Computed values

* Cs2Al2O(AsO4)2 (space group P-1): DFT-r2SCAN elastic tensor component C11 61.8 GPa, elastic tensor component C12 13.7 GPa, elastic tensor component C13 18.6 GPa, elastic tensor component C22 88.4 GPa, elastic tensor component C23 16.7 GPa, elastic tensor component C33 36.7 GPa